DFT results

At the DFT (r2SCAN) level, Ti2RuNi2Al5 (P4/mmm, no. 123) shows a calculated band-gap energy of 0.00 eV. According to r²SCAN+SOC, Rh substituting for Si (next to 4 Hf and 4 Si) in HfSi2 (C2/c) (1 in 20) has a N(E) within ~0.4 eV of EF of 0.270 states/eV per atom. According to rev-vdW-DF2, Ta4Te3S5 (Pm, no. 6) has an average bond length from S to its 3 closest atoms of 2.467 Å and an average bond length from Te to its 3 closest atoms of 2.820 Å. At the mBEEF level, V_Ta^× in Hf2Ta2C3N (Pmmm, no. 47) (32-atom cell, from the pure elements) (remark: doubtful: it includes the strain energy of another functional's geometry) shows an E_form of 3.57 eV. According to DFT (PBEsol), FeIr4Rh3 (C2/m, no. 12) (remark: without LO-TO splitting) has a top zone-centre optical mode of 248 cm-1. At the DFT (PBEsol) level, YSi2(10-11) (P6/mmm, no. 191) (7.8 Å film) (remark: doubtful) shows a N(E) within ~0.2 eV of EF of 0.344 states/eV per atom. At the DFT (LDA) level, a sheet of HfPtSe2Te2 (Cm, no. 8) (2 layers) (remark: doubtful) shows a vacuum work function of 5.08 eV. At the MACE-MPA-0 (machine-learned potential) level, Mn5Ir(10-10) (P-62m, no. 189) (3.8 Å film) (remark: doubtful) shows a surface energy γ of 2.16 J/m^2.